DFT (r2SCAN) predicts that CaMg3Zn4 [Pmma] has a spectral extent of optical hyperbolicity of 0.00 eV and a mean interband ε″ (800–2500 nm) of 57. DFT (r2SCAN) predicts that CaYSi<sub>4</sub> [I-4m2] has a spectral extent of optical hyperbolicity of 0.00 eV and a mean interband ε″ (800–2500 nm) of 29. DFT (r2SCAN) predicts that Ca<sub>4</sub>Pd [Ibam] has a spectral extent of optical hyperbolicity of 0.00 eV and a mean interband ε″ (800–2500 nm) of 33. r2SCAN+rVV10 gives Sc<sub>3</sub>Te<sub>4</sub> [Cmmm] a spectral extent of optical hyperbolicity of 0.00 eV and a mean interband ε″ (800–2500 nm) of 1.7. DFT (r2SCAN) gives SrPt<sub>2</sub>Ga<sub>5</sub> [Immm] a spectral extent of optical hyperbolicity of 0.00 eV and a mean interband ε″ (800–2500 nm) of 33. DFT (r2SCAN) predicts that CaIr<sub>2</sub>Zn<sub>3</sub> [P6/mmm] has a spectral extent of optical hyperbolicity of 0.15 eV and a mean interband ε″ (800–2500 nm) of 28. DFT (r2SCAN) predicts that Cu<sub>2</sub>AuAl<sub>2</sub> [C2/m] has a spectral extent of optical hyperbolicity of 0.00 eV and a mean interband ε″ (800–2500 nm) of 42. DFT (r2SCAN) gives Hf<sub>3</sub>Pd<sub>2</sub>ZnAl<sub>3</sub> [P-62m] a spectral extent of optical hyperbolicity of 0.00 eV and a mean interband ε″ (800–2500 nm) of 43. DFT (r2SCAN) predicts that RbPtSi [Cmce] has a spectral extent of optical hyperbolicity of 0.22 eV and a mean interband ε″ (800–2500 nm) of 22. DFT (r2SCAN) gives Ni<sub>3</sub>Pt [Pmm2] a spectral extent of optical hyperbolicity of 0.00 eV and a mean interband ε″ (800–2500 nm) of 48. DFT (r2SCAN) predicts that Y<sub>3</sub>Ni<sub>2</sub>Cu<sub>4</sub> [C2/m] has a spectral extent of optical hyperbolicity of 0.00 eV and a mean interband ε″ (800–2500 nm) of 39. DFT (r2SCAN) gives Ga<sub>3</sub>Al<sub>4</sub> [Immm] a spectral extent of optical hyperbolicity of 0.00 eV and a mean interband ε″ (800–2500 nm) of 60. DFT (r2SCAN) predicts that Mg2HfZr9 [P4/mmm] has a spectral extent of optical hyperbolicity of 0.00 eV and a mean interband ε″ (800–2500 nm) of 58. DFT (r2SCAN) gives Mg3PdIn [C2/m] a spectral extent of optical hyperbolicity of 0.00 eV and a mean interband ε″ (800–2500 nm) of 44. DFT (r2SCAN) predicts that Pt<sub>2</sub>Cu<sub>2</sub>Ge [R-3m] has a spectral extent of optical hyperbolicity of 0.00 eV and a mean interband ε″ (800–2500 nm) of 27. DFT (r2SCAN) predicts that CuTa<sub>4</sub>Se<sub>8</sub> [P6<sub>3</sub>/mmc] has a spectral extent of optical hyperbolicity of 0.00 eV and a mean interband ε″ (800–2500 nm) of 9.4. DFT (r2SCAN) predicts that Zr4RuN2 [Cmcm] has a spectral extent of optical hyperbolicity of 0.00 eV and a mean interband ε″ (800–2500 nm) of 35. DFT (r2SCAN) gives RuRh<sub>6</sub>Pt [P4/mmm] a spectral extent of optical hyperbolicity of 0.00 eV and a mean interband ε″ (800–2500 nm) of 89. DFT (r2SCAN) predicts that Ca<sub>3</sub>Mg<sub>2</sub>Zn<sub>9</sub> [Immm] has a spectral extent of optical hyperbolicity of 0.00 eV and a mean interband ε″ (800–2500 nm) of 48. DFT (r2SCAN) gives CaAl<sub>3</sub> [Pmmn] a spectral extent of optical hyperbolicity of 0.00 eV and a mean interband ε″ (800–2500 nm) of 37. DFT (r2SCAN) predicts that LaMg<sub>3</sub>Pt [P2<sub>1</sub>/m] has a spectral extent of optical hyperbolicity of 0.00 eV and a mean interband ε″ (800–2500 nm) of 48. DFT (r2SCAN) gives Sr<sub>2</sub>Ag<sub>2</sub>Au<sub>4</sub>Al [I4/mmm] a spectral extent of optical hyperbolicity of 0.00 eV and a mean interband ε″ (800–2500 nm) of 29. DFT (r2SCAN) gives SrAg<sub>3</sub>Ge [P4/nmm] a spectral extent of optical hyperbolicity of 0.00 eV and a mean interband ε″ (800–2500 nm) of 24. DFT (r2SCAN) gives Y<sub>5</sub>RhPt<sub>2</sub> [Pbam] a spectral extent of optical hyperbolicity of 0.00 eV and a mean interband ε″ (800–2500 nm) of 39. DFT (r2SCAN) predicts that LaMgCu<sub>2</sub>Zn<sub>2</sub> [P-3m1] has a spectral extent of optical hyperbolicity of 0.00 eV and a mean interband ε″ (800–2500 nm) of 43. DFT (r2SCAN) gives SrNi<sub>2</sub>In [R-3m] a spectral extent of optical hyperbolicity of 0.18 eV and a mean interband ε″ (800–2500 nm) of 12. DFT (r2SCAN) predicts that SrCu<sub>2</sub>Ge [P6<sub>3</sub>/mmc] has a spectral extent of optical hyperbolicity of 0.00 eV and a mean interband ε″ (800–2500 nm) of 16. DFT (r2SCAN) predicts that Y4Au9Al13 [P-6m2] has a spectral extent of optical hyperbolicity of 0.00 eV and a mean interband ε″ (800–2500 nm) of 46. DFT (r2SCAN) predicts that Rh<sub>4</sub>PdZn<sub>5</sub> [P4/mmm] has a spectral extent of optical hyperbolicity of 0.00 eV and a mean interband ε″ (800–2500 nm) of 21. DFT (r2SCAN) gives MgNiAl4 [Cmcm] a spectral extent of optical hyperbolicity of 0.00 eV and a mean interband ε″ (800–2500 nm) of 55. DFT (r2SCAN) predicts that BaIr2Zn5 [Immm] has a spectral extent of optical hyperbolicity of 0.00 eV and a mean interband ε″ (800–2500 nm) of 29. DFT (r2SCAN) gives SrAu<sub>2</sub>Zn<sub>5</sub> [Immm] a spectral extent of optical hyperbolicity of 0.00 eV and a mean interband ε″ (800–2500 nm) of 42.